## AuCa$_{2}$O$_{2}$Cl in R$\bar{3}$m, #166, +2% biaxial strain parallel to (0001), zero out-of-plane strain
PBEsol results
calculated E$_{g}$: 2.8 eV

## BaGe$_{3}$O$_{4}$ in P$\bar{6}$2c, #190
PBEsol results
calculated E$_{g}$: 2.1 eV

## beta-acetonitrile (ethanenitrile), under 4 GPa pressure
DD-PBE0 results
calculated E$_{g}$: 9.3 eV

## hafnium titanium chromium silicide Hf$_{3}$TiCr$_{2}$Si$_{4}$ in Amm2, #38, ε_[100] = +2%, uniaxial
HSEsol+SOC results
calculated E$_{g}$: 0.0 eV

## Ni$_{4}$AuAgIn$_{6}$ intermetallic in P2/m, #10
r2SCAN results
calculated E$_{g}$: 0.0 eV

## Y2CoNi in P4/mmm
r2SCAN results
calculated E$_{g}$: 0.0 eV

## Hg$_{3}$Cd$_{5}$Se$_{6}$Te$_{2}$ in R3m, #160, ε_[1$\bar{1}$00] = -0.75%, uniaxial
PBEsol results
calculated E$_{g}$: 0.0 eV

## CuAgPb$_{2}$S$_{2}$F$_{2}$ in P$\bar{4}$m2, #115
HSE06 results
calculated E$_{g}$: 2.1 eV

## BiSb$_{2}$Te$_{4}$ in R$\bar{3}$m, #166
LDA (VWN) results
calculated E$_{g}$: 0.0 eV

## titanium aluminum oxide Ti$_{6}$Al$_{2}$O in Fm$\bar{3}$m, #225
PBEsol results
calculated E$_{g}$: 0.0 eV

## BaSrNb2O6 in Imm2, on the lattice of BaSrTi2O6
HSE06 results
calculated E$_{g}$: 0.0 eV

## zirconium tin telluride ZrSnTe$_{4}$ in Cmc2$_{1}$, #36
HSE06+D3 results
calculated E$_{g}$: 0.7 eV